| crystal | system | functional | remark | result |
|---|---|---|---|---|
| clean gold (111) surface | ordered monolayer of the thiol C11H25NS (R-SH → RS* + ½ H2, R = 11-aminoundecyl), 3.92 molecules per nm², 2 per cell | rev-vdW-DF2 | not checked against measurements; without the metal adatoms that real thiolates bind; without the herringbone reconstruction | reaction energy per molecule (from the uncoated surface and the gas, negative if favourable) -1.52 eV; reaction energy per area (from the uncoated surface and the gas, negative if favourable) -6.0 eV/nm² |
| clean copper (100) surface | ordered monolayer of the thiol C4H10S (R-SH → RS* + ½ H2, R = butyl), 3.94 molecules per nm², 1 per cell | rev-vdW-DF2 | not checked against measurements; without the metal adatoms that real thiolates bind | reaction energy per molecule (from the uncoated surface and the gas, negative if favourable) -1.71 eV; reaction energy per area (from the uncoated surface and the gas, negative if favourable) -6.7 eV/nm² |
| pristine anatase TiO2(101) | ordered monolayer of the carboxylic acid C5H10O2 (R-COOH → RCOO* + H*, R = butyl, H* on a surface anion), 3.45 molecules per nm², 2 per cell | rev-vdW-DF2 | not checked against measurements | reaction energy per molecule (from the uncoated surface and the gas, negative if favourable) -1.54 eV; reaction energy per area (from the uncoated surface and the gas, negative if favourable) -5.3 eV/nm² |
| bare (-111) surface of the monoclinic polymorph of HfO2 | ordered monolayer of the carboxylic acid C12H22O2 (R-COOH → RCOO* + H*, R = undec-10-enyl, H* on a surface anion), 4.58 molecules per nm², 2 per cell | optB88-vdW on rev-vdW-DF2 geometries | not checked against measurements | reaction energy per molecule (from the uncoated surface and the gas, negative if favourable) -3.29 eV |
| bare (001) surface of the monoclinic polymorph of WO3 | ordered monolayer of the thiol C6H6S (R-SH → RS* + H*, R = phenyl, H* on a surface anion), 1.84 molecules per nm², 1 per cell | optB88-vdW on rev-vdW-DF2 geometries | not checked against measurements; protons moved, so the layer isn't quite the equation's product | reaction energy per molecule (from the uncoated surface and the gas, negative if favourable) -1.25 eV |
| clean tungsten (110) surface | ordered monolayer of the carboxylic acid C3H6O2 (R-COOH → RCOO* + ½ H2, R = ethyl), 4.72 molecules per nm², 1 per cell | optB88-vdW on rev-vdW-DF2 geometries | not checked against measurements | reaction energy per molecule (from the uncoated surface and the gas, negative if favourable) -2.46 eV |
| clean tantalum (110) surface | ordered monolayer of the phosphonic acid C12H27O3P (R-PO(OH)2 → RPO3* + H2, R = dodecyl), 5.21 molecules per nm², 2 per cell | rev-vdW-DF2 | not checked against measurements | reaction energy per molecule (from the uncoated surface and the gas, negative if favourable) -4.46 eV; reaction energy per area (from the uncoated surface and the gas, negative if favourable) -23.3 eV/nm²; work function of the uncoated surface 5.06 eV |
| bare TiN(100) | ordered monolayer of the alkyne C14H26 (R-C≡CH → RCC* + ½ H2, R = dodecyl), 4.48 molecules per nm², 2 per cell | BEEF-vdW on rev-vdW-DF2 geometries | not checked against measurements | reaction energy per molecule (from the uncoated surface and the gas, negative if favourable) -1.09 eV; work function of the uncoated surface 3.14 eV |
| α-cristobalite SiO2(101) surface with 4.9 single silanol groups per nm² | ordered monolayer of the silanetriol C12H28O3Si (O-H* + R-Si(OH)3 → O-Si(OH)2R* + H2O, R = dodecyl), 2.45 molecules per nm², 1 per cell | optB88-vdW on rev-vdW-DF2 geometries | not checked against measurements; the silanes aren't cross-linked | reaction energy per molecule (from the uncoated surface and the gas, negative if favourable) -2.04 eV |
| bare (111)-oriented Cu2O surface | ordered monolayer of the phosphonic acid C10H6F17O3P (R-PO(OH)2 → RPO3H* + H*, R = 1H,1H,2H,2H-perfluorodecyl, H* on a surface anion), 2.15 molecules per nm², 2 per cell | optB88-vdW on rev-vdW-DF2 geometries | not checked against measurements; a non-stoichiometric surface may be more stable; a proton has passed between the heads, so the equation gives their average form; includes a rearrangement of the surface | reaction energy per molecule (from the uncoated surface and the gas, negative if favourable) -3.40 eV |
| clean ruthenium (0001) surface | ordered monolayer of the thiol C10H5F17S (R-SH → RS* + ½ H2, R = 1H,1H,2H,2H-perfluorodecyl), 3.17 molecules per nm², 2 per cell | r²SCAN+rVV10 on rev-vdW-DF2 geometries | not checked against measurements | reaction energy per molecule (from the uncoated surface and the gas, negative if favourable) -3.17 eV; work function of the uncoated surface 5.17 eV |
| clean molybdenum (110) surface | ordered monolayer of the carboxylic acid C12H24O3 (R-COOH → RCOO* + ½ H2, R = 11-hydroxyundecyl), 3.58 molecules per nm², 1 per cell | rev-vdW-DF2 | not checked against measurements; a carboxylate has bent over, and binds through its carbon too | reaction energy per molecule (from the uncoated surface and the gas, negative if favourable) -3.34 eV; reaction energy per area (from the uncoated surface and the gas, negative if favourable) -11.9 eV/nm² |
| bare Ni(111) | ordered monolayer of the thiol C2H6S (R-SH → RS* + ½ H2, R = ethyl), 5.5 molecules per nm², 2 per cell | rev-vdW-DF2 | not checked against measurements | reaction energy per molecule (from the uncoated surface and the gas, negative if favourable) -1.75 eV; reaction energy per area (from the uncoated surface and the gas, negative if favourable) -9.6 eV/nm²; work function of the uncoated surface 5.37 eV |
| hydroxylated α-Al2O3(0001) (15.3 bridging OH/nm²) | ordered monolayer of the aminosilane C12H29NSi (O-H* + R-SiMe2(NMe2) → O-SiMe2R* + HNMe2, R = octyl), 3.41 molecules per nm², 2 per cell | r²SCAN+rVV10 on rev-vdW-DF2 geometries | not checked against measurements | reaction energy per molecule (from the uncoated surface and the gas, negative if favourable) -0.02 eV |
| Si(111) with a full monolayer of atomic H in atop positions | ordered monolayer of the alkene C8H8 (Si-H* + R-CH=CH2 → Si-CH2CH2R*, R = phenyl), 3.91 molecules per nm², 2 per cell | r²SCAN+rVV10 on rev-vdW-DF2 geometries | not checked against measurements | reaction energy per molecule (from the uncoated surface and the gas, negative if favourable) -1.76 eV |
| clean cobalt (0001) surface | ordered monolayer of the alkyne C10H18 (R-C≡CH → RCC* + ½ H2, R = octyl), 5.44 molecules per nm², 2 per cell | rev-vdW-DF2 | not checked against measurements | reaction energy per molecule (from the uncoated surface and the gas, negative if favourable) -2.55 eV; reaction energy per area (from the uncoated surface and the gas, negative if favourable) -13.9 eV/nm²; work function of the uncoated surface 5.23 eV |
| clean silver (111) surface | ordered monolayer of the carboxylic acid C9H18O2 (R-COOH → RCOO* + ½ H2, R = octyl), 3.97 molecules per nm², 2 per cell | r²SCAN+rVV10 on rev-vdW-DF2 geometries | not checked against measurements | reaction energy per molecule (from the uncoated surface and the gas, negative if favourable) -1.05 eV; work function of the uncoated surface 4.55 eV |
| clean platinum (111) surface | ordered monolayer of the thiol C12H26S (R-SH → RS* + ½ H2, R = dodecyl), 3.75 molecules per nm², 1 per cell | optB88-vdW on rev-vdW-DF2 geometries | not checked against measurements | reaction energy per molecule (from the uncoated surface and the gas, negative if favourable) -2.87 eV |
| 4H-SiC(0001), with one OH on each top Si atom | ordered monolayer of the silanetriol C18H40O3Si (O-H* + R-Si(OH)3 → O-Si(OH)2R* + H2O, R = octadecyl), 4.88 molecules per nm², 2 per cell | optB88-vdW on rev-vdW-DF2 geometries | not checked against measurements; on the hexagonally stacked one of this polytype's two terraces; the silanes aren't cross-linked | reaction energy per molecule (from the uncoated surface and the gas, negative if favourable) -1.91 eV |
| bare rutile SnO2(110) | ordered monolayer of the thiol C12H26S (R-SH → RS* + H*, R = dodecyl, H* on a surface anion), 2.33 molecules per nm², 1 per cell | r²SCAN+rVV10 on rev-vdW-DF2 geometries | not checked against measurements; sensitive to the slab's thickness | reaction energy per molecule (from the uncoated surface and the gas, negative if favourable) -3.12 eV |
| bare (-111) surface of the monoclinic polymorph of ZrO2 | ordered monolayer of the phosphonic acid C10H6F17O3P (R-PO(OH)2 → RPO3H* + H*, R = 1H,1H,2H,2H-perfluorodecyl, H* on a surface anion), 3.38 molecules per nm², 3 per cell | BEEF-vdW on rev-vdW-DF2 geometries | not checked against measurements; protons moved, so the layer isn't quite the equation's product | reaction energy per molecule (from the uncoated surface and the gas, negative if favourable) -3.18 eV |
| bare wurtzite ZnO(10-10) | ordered monolayer of the thiol C8H18S (R-SH → RS* + H*, R = octyl, H* on a surface anion), 2.98 molecules per nm², 1 per cell | rev-vdW-DF2 | not checked against measurements | reaction energy per molecule (from the uncoated surface and the gas, negative if favourable) -2.49 eV; reaction energy per area (from the uncoated surface and the gas, negative if favourable) -7.4 eV/nm² |